Simulation summary

r²SCAN+rVV10 predicts that trigonal TiZrSe₃Te in P3m1 has an electronic DOS in a window of about ±0.2 eV centered on the Fermi energy of 0.304 states/eV per atom. vdW-DF3-opt2 gives trigonal PtTe₂ in P3̄m1 an electronic DOS in a window of about ±0.2 eV centered on the Fermi energy of 0.425 states/eV per atom and a mean Fermi velocity ⟨vF⟩ of 5.549 10⁵ m/s. DFT-PBEsol gives cubic Ca₂PdAu in Fm3̄m an electronic DOS in a window of about ±0.2 eV centered on the Fermi energy of 0.467 states/eV per atom and a mean Fermi velocity ⟨vF⟩ of 6.876 10⁵ m/s. DFT (LDA) gives hexagonal HfTiSi in P6̄2m an electronic DOS in a window of about ±0.2 eV centered on the Fermi energy of 0.547 states/eV per atom. DFT (LDA) gives cubic CuAuSn in F4̄3m an electronic DOS in a window of about ±0.2 eV centered on the Fermi energy of 0.327 states/eV per atom, a mean Fermi velocity ⟨vF⟩ of 12.38 10⁵ m/s, a shear modulus (VRH average) of 20.87 GPa, a Hill-averaged Young's modulus of 59.14 GPa, an elastic stiffness c11 of 144.1 GPa and an elastic stiffness c12 of 105.9 GPa. rev-vdW-DF2 predicts that orthorhombic Cu₂PbTe₃ in Imm2 has an electronic DOS in a window of about ±0.2 eV centered on the Fermi energy of 0.665 states/eV per atom. revTPSS gives monoclinic ordered Si₀.₅Ge₀.₃₇₅Sn₀.₁₂₅ in Cm an electronic DOS in a window of about ±0.2 eV centered on the Fermi energy of 0.030 states/eV per atom. DFT-r2SCAN predicts that SnPb3C2Ge2 in Pmm2 (+1.6% biaxial strain in the (001) plane, other dimensions held) has an electronic DOS in a window of about ±0.2 eV centered on the Fermi energy of 0.267 states/eV per atom, an energy difference ΔE with respect to the unstrained lattice of 5.342 meV per atom and a direction-averaged in-plane stress σip (positive for tension) of 2.112 GPa.